an O vacancy with added S near the interface of amorphous SiO2 on amorphous InGaZnO4, 6.4 Å into the amorphous InGaZnO4 from interface 1 by r²SCAN (remark: one site in one model; the glass itself may hold the carrier; includes a wider rearrangement of the stack; an unsure charge correction; the same calculation in HSE06 missed its lab check) → thermodynamic transition level ε(+4/0) relative to the valence band maximum of amorphous InGaZnO$_{4}$ 1.04 eV
an O vacancy near the interface of amorphous Al2O3 on amorphous InGaZnO4, 1.2 Å into the amorphous Al2O3 from interface 1 by HISS (remark: one site in one model; one charge is only metastable; the defect moves or rebonds away from this site; includes a wider rearrangement of the stack; a lower structure may be missing; the same calculation in HSE06 missed its lab check) → thermodynamic transition level ε(+2/+1) relative to the valence band maximum of amorphous InGaZnO$_{4}$ 5.31 eV, thermodynamic transition level ε(+2/0) relative to the valence band maximum of amorphous InGaZnO$_{4}$ 4.13 eV